K2WCl6 (Fm-3m): calculated and measured properties

Lattice constant a
- lab: 9.88 Å (K2PtCl6 type)
- calculated, r²SCAN: 9.773 Å
- calculated, GGA-PBEsol: 9.677 Å
- calculated, GGA-PBE: 9.99 Å
- calculated, DFT-LDA: 9.41 Å

Formation energy
- lab: -1380 kJ/mol, or -1.589 eV/atom (formation enthalpy, single crystal, 298 K)
- calculated, GGA-PBE: -1.36 eV/atom
- calculated, r²SCAN: -1.528 eV/atom
- calculated, PW91: -1.388 eV/atom
- calculated, SevenNet-l3i5 (machine-learned potential): -1.406 eV/atom
- calculated, PET-OMat-S (machine-learned potential): -1.544 eV/atom
- calculated, DFT-LDA: -1.542 eV/atom
- calculated, PET-OMAD-S (machine-learned potential): -1.361 eV/atom
- calculated, GGA-PBEsol: -1.38 eV/atom
- calculated, PET-MAD-S 1.6 (machine-learned potential): -1.566 eV/atom